At the r²SCAN level, an O atom (bonded to 1 In and 2 Ga; 3.39 Å from the defect) at interstitial H (charge +1; as a hydroxyl; nearest metals Ga at 2.5 Å, Ga at 2.6 Å, Ga at 2.6 Å, Zn at 2.7 Å and In at 2.8 Å) in amorphous In-Ga-Zn-O (In:Ga:Zn = 2:3:1) (remark: such values missed their lab check; a learned potential made the glass) shows a ¹⁷O QCC (C_Q) of 5.83 MHz and an electric field gradient asymmetry parameter of 0.22.
At the r²SCAN level, an O atom (bonded to 1 Ga and 2 Zn; to 1 Ga and 3 Zn without the defect; 2.86 Å from the defect) at an O vacancy with one H 4.0 Å away (charge -1; as H on metal; the missing O was bonded to 2 Ga and 2 Zn; the metals nearest to the vacant site are Ga at 1.3 Å, Zn at 1.8 Å, Zn at 2.0 Å, Zn at 3.1 Å and Ga at 3.6 Å) in amorphous In-Ga-Zn-O (In:Ga:Zn = 1:3:6) (remark: such values missed their lab check; a learned potential made the glass; metals trap two of the electrons, and in HSE06 such forms are almost never as stable as charge +1; includes a lasting rearrangement of the glass) shows a ¹⁷O QCC (C_Q) of 4.39 MHz and an electric field gradient asymmetry parameter of 0.56.
According to r²SCAN, an O atom (bonded to 3 Ga; 3.86 Å from the defect) at interstitial H (charge +1; as a hydroxyl; nearest metals In at 2.5 Å, Ga at 2.6 Å, In at 2.6 Å, Ga at 2.8 Å and In at 2.8 Å) in amorphous In-Ga mixed oxide with a molar In-to-Ga ratio of 2:1 (remark: such values missed their lab check; a learned potential made the glass; the sign means little, as η is near 1) has a ¹⁷O QCC (C_Q) of -2.34 MHz and an electric field gradient asymmetry parameter of 0.96.
According to HSE06 on r2SCAN geometries, an O atom (bonded to 1 In, 1 Ga and 1 Zn at 1.83 to 2.25 Å) in amorphous In-Ga-Zn-O (In:Ga:Zn = 3:2:1) (defect-free, melt-quenched sample 4) (remark: such values missed their lab check; a learned potential made the glass) has a ¹⁷O QCC (C_Q) of 5.39 MHz.
At the HSE06 on r2SCAN geometries level, an O atom (bonded to 2 In and 1 Ga; 3.12 Å from the defect) at interstitial H (charge -1; as a hydroxyl; nearest metals Ga at 2.3 Å, Ga at 2.5 Å, Ga at 2.5 Å, Ga at 2.6 Å and In at 3.0 Å) in amorphous In-Ga mixed oxide with a molar In-to-Ga ratio of 1:2 (remark: such values missed their lab check; a learned potential made the glass; metals trap two of the electrons, and in HSE06 such forms are almost never as stable as charge +1; includes a lasting rearrangement of the glass) shows a ¹⁷O QCC (C_Q) of 4.19 MHz.
According to LAK on r2SCAN geometries, an O atom (bonded to 2 In and 1 Ga; 3.37 Å from the defect) at an O vacancy with one H 3.0 Å away (charge -1; as H on metal; the missing O was bonded to 2 In and 1 Zn; the metals nearest to the vacant site are In at 1.4 Å, In at 2.4 Å, Zn at 2.6 Å, Ga at 3.1 Å and In at 3.7 Å) in amorphous InGaZnO4 of low density (4.75 g/cm³) (remark: such values missed their lab check; a learned potential made the glass; metals trap two of the electrons, and in HSE06 such forms are almost never as stable as charge +1) has a ¹⁷O QCC (C_Q) of 4.47 MHz.
According to r²SCAN, an O atom (bonded to 1 Ga and 3 Zn; 3.76 Å from the defect) at interstitial H (charge -1; as a hydroxyl; nearest metals Zn at 2.2 Å, Zn at 2.4 Å, Zn at 2.4 Å, Zn at 2.5 Å and Zn at 2.6 Å) in amorphous Ga-Zn oxide (Ga:Zn = 1:2) (remark: such values missed their lab check; a learned potential made the glass; metals trap two of the electrons, and in HSE06 such forms are almost never as stable as charge +1; includes a lasting rearrangement of the glass) has a ¹⁷O QCC (C_Q) of 2.59 MHz and an electric field gradient asymmetry parameter of 0.39.
At the r²SCAN level, an O atom (bonded to 3 In and 1 Zn; 2.83 Å from the defect) at an O vacancy (charge 0; the missing O was bonded to 3 In; nearest metals In at 1.7 Å, In at 1.8 Å, In at 2.1 Å, In at 3.5 Å and In at 3.8 Å) in amorphous In-Zn mixed oxide with a molar In-to-Zn ratio of 5:1 (remark: such values missed their lab check; a learned potential made the glass; it may ionize in a larger cell) shows a ¹⁷O QCC (C_Q) of -3.19 MHz and an electric field gradient asymmetry parameter of 0.82.
According to LAK on r2SCAN geometries, an O atom (bonded to 2 Ga and 1 Zn; 2.90 Å from the defect) at interstitial H (charge -1; as a hydroxyl; nearest metals Ga at 2.5 Å, Ga at 2.6 Å, Zn at 2.6 Å, Zn at 2.9 Å and Zn at 3.4 Å) in amorphous Ga-Zn oxide (Ga:Zn = 1:1) (remark: such values missed their lab check; a learned potential made the glass; metals trap two of the electrons; includes a lasting rearrangement of the glass) has a ¹⁷O QCC (C_Q) of 4.12 MHz.
According to LAK on r2SCAN geometries, an O atom (bonded to 2 In and 1 Ga; 2.80 Å from the defect) at an O vacancy holding two H (charge +2; as one H on metal and a hydroxyl; the missing O was bonded to 2 In and 2 Ga; nearest metals Ga at 1.8 Å, In at 2.4 Å, Ga at 2.4 Å, In at 2.4 Å and Ga at 3.4 Å) in amorphous In-Ga oxide (In:Ga = 3:1) (remark: such values missed their lab check; a learned potential made the glass) has a ¹⁷O QCC (C_Q) of 4.47 MHz.
According to r²SCAN, an O atom (bonded to 1 In, 1 Ga and 1 Zn; 2.78 Å from the defect) at an O vacancy holding one H (charge -1; as H on metal; the missing O was bonded to 1 In and 2 Ga; nearest metals In at 1.8 Å, Ga at 1.8 Å, Ga at 2.4 Å, Ga at 3.2 Å and Ga at 3.3 Å) in amorphous In-Ga-Zn-O (In:Ga:Zn = 1:4:1) (remark: such values missed their lab check; a learned potential made the glass; metals trap two of the electrons, and in HSE06 such forms are almost never as stable as charge +1) has a ¹⁷O QCC (C_Q) of 5.72 MHz and an electric field gradient asymmetry parameter of 0.54.
At the HSE06 on r2SCAN geometries level, an O atom (bonded to 2 Ga and 1 Zn; 3.39 Å from the defect) at an O vacancy holding one H (charge -1; as H on metal; the missing O was bonded to 3 Ga; nearest metals Ga at 1.2 Å, Ga at 1.8 Å, Ga at 2.8 Å, Ga at 2.9 Å and Zn at 3.5 Å) in amorphous Ga-Zn oxide (Ga:Zn = 2:1) (remark: such values missed their lab check; a learned potential made the glass; metals trap two of the electrons) shows a ¹⁷O QCC (C_Q) of 5.71 MHz.